With LAK, we obtain for WSn3O8 (space group Immm) (remark: doubtful: it includes the strain energy of another functional's geometry) an energy of mixing ΔE_mix (reference states: SnO2 and WO2, both in space group P42/mnm) of 73.63 meV atom⁻¹.
Calculations on stannous tungstate (SnWO4) (space group I4_1md) with RPBE (remark: doubtful: it includes the strain energy of another functional's geometry) yield an energy of mixing ΔE_mix (reference states: SnO2 and WO2, both in space group P42/mnm) of 39.96 meV atom⁻¹.